DFT results

MnFeNi4Cu2N2 (I4/mmm) by MACE-MPA-0 (machine-learned potential) (remark: not the ground state) → formation energy -0.1 eV/atom
W2Ru3Ir3 (Amm2) by SCAN+rVV10 → formation energy -0.3 eV/atom
zirconium molybdenum sulfide Zr2MoS6 (C2/m) by hybrid DFT (HSE06) (remark: doubtful: it includes the strain energy of another functional's geometry) → formation energy -1.3 eV/atom
Y6SbAs3Se2 (C2) by revTPSS (remark: doubtful: it includes the strain energy of another functional's geometry) → formation energy -1.7 eV/atom
intermetallic Au2InSn3 (P-4m2) by DFT-LDA → formation energy -0.1 eV/atom
intermetallic ZrAuAl (F-43m) by DFT (PBEsol) → formation energy -0.6 eV/atom
Zr3Mg2 (R-3m) by DFT (r2SCAN) → formation energy 0.1 eV/atom
sodium lutetium bromide Na3LuBr6 (R3) by r2SCAN+SOC → formation energy -2.0 eV/atom
Rh2CdHg3 (Cmmm) by r2SCAN+D3(BJ) → formation energy 0.0 eV/atom
AgAs3 (R-3m) by DFT (PBEsol) → formation energy 0.2 eV/atom
intermetallic NbRh2 (Fd-3m) by MACE-MPA-0 (machine-learned potential) → formation energy -0.2 eV/atom
intermetallic Sc2GaAl3 (R-3m) by MACE-MPA-0 (machine-learned potential) → formation energy -0.5 eV/atom